First-principles data

Formula  Space group  Case  Theory  Remark  Vacuum work function [eV]
(001)-oriented TiNb<sub>4</sub> surface  C2/m  t<sub>film</sub> = 8.3 Å  HSE06  -  3.47
(010)-oriented PtPd<sub>2</sub>Cu surface  Cmcm  t<sub>film</sub> = 7.7 Å  r2SCAN  -  5.15
(100)-oriented ZrBi surface  P4/nmm  t<sub>film</sub> = 11.9 Å  r2SCAN  -  4.01
(010)-oriented Sc<sub>3</sub>P surface  Pnma  t<sub>film</sub> = 4.1 Å  HSE06  -  3.14
Sr6Rh2Ag  P-31m  (10-11) surface, 9.5 Å film  r2SCAN  -  2.43
SiTe  P-3m1  sheet, 1 layer  LDA  doubtful  3.75
(101)-oriented Zr<sub>3</sub>Mn<sub>2</sub>Zn surface  P4/mmm  t<sub>film</sub> = 9.1 Å  PBEsol  -  3.60
Te<sub>2</sub>As<sub>2</sub>Se  -  neutral As on the Se site (AsSe) in a sheet, 60 atoms/cell  PBEsol  -  4.92
(111)-oriented Ti<sub>2</sub>Rh<sub>6</sub>B surface  Fm-3m  t<sub>film</sub> = 4.5 Å  HSE06  -  4.99
(001)-oriented Ag<sub>2</sub>ClF<sub>2</sub> surface  Fddd  t<sub>film</sub> = 4.7 Å  optB88-vdW  -  6.98
Ag8Sn  I4/mmm  (001) surface, 4.1 Å film  r2SCAN+SOC  doubtful  4.22
(100)-oriented Ga<sub>3</sub>Al<sub>2</sub>As<sub>2</sub>Sb<sub>3</sub> surface  I-4m2  t<sub>film</sub> = 6.3 Å  PBEsol+D3(BJ)  doubtful  4.67